Formula	Symmetry	Method	Average volume per atom [Å³/atom]
orthorhombic KLiO	Cmce	optB86b-vdW	14.6